HfNi2Si2Ti (Cm) by HSE06 → length of lattice vector a 3.976 Å, unit cell dimension c 19.55 Å, calculated density 7.442 g/cm3, mean distance to the closest neighbouring atom 2.386 Å, mean bond length at the Si site for 4-fold coordination 2.438 Å
GeNi6Te2 (I4mm), selenium on the tellurium site (Se_Te) (8-fold site), 1 out of 8 by HSE06 → electronic density of states near the Fermi level (within about 0.4 eV) 0.373 states/eV per atom
Sc2RuZn4 (P4/nmm) by r2SCAN+rVV10 → electronic density of states near the Fermi level (within about 0.4 eV) 0.237 states/eV per atom
Ca6SnZn5 (Immm), neutral calcium monovacancy (V_Ca) (next to 6 Ca, 2 Sn and 6 Zn), 24-atom simulation cell by r2SCAN → average outward displacement of the defect's nearest neighbors -0.384 Å, largest host-atom relaxation distance 1.355 Å
Bi2FeAlO6 (R-3) by PBEsol+DMFT (remark: not the ground state) → maximum long-time d-shell magnetic moment in the paramagnetic phase 4.720 μB, highest instantaneous on-site magnetic moment of the d electrons 4.745 μB
Co3Ti7 (P6_3mc), neutral titanium monovacancy (V_Ti) (site 2 of 3), Ti-rich limit, 40-atom supercell by PBEsol → defect formation enthalpy ΔH_f 2.23 eV
AsGa6P4Sb (Pm), sulfur on the arsenic site (S_As), 1 out of 4 by PET-OMat-S (machine-learned potential) → energy of substitution -0.38 eV
Ca2MgS3 (P-3m1) by LDA → average electron effective mass 0.48 mₑ